Within HSE06-D3(BJ)//r2SCAN+rVV10, the etch step (*O)3SiF + PF5(g) → (*O)2SiF2 + *OPF4 (PF5 breaking the Si-O back bond) on a-SiO₂ (4.1 OH/nm²) (Si site, starting coordination 1 F (1.58 Å) + 3 O (1.60, 1.61, 1.63 Å), rupture of the 1.60 Å bond, lateral cell area 1.45 nm²) (remark: not checked against measurements; one patch of a glass that a learned potential made; one site of one small amorphous model; the reference surface relaxed to a lower form; the surface is metastable, as it has a lower form) is found to have a binding energy of the reactant to the surface (negative if bound) of -0.45 eV, a relative energy of the product (separated reactants = 0) of 0.16 eV and a ΔEr for the best of the sites examined (separated reactants to product) of -1.54 eV.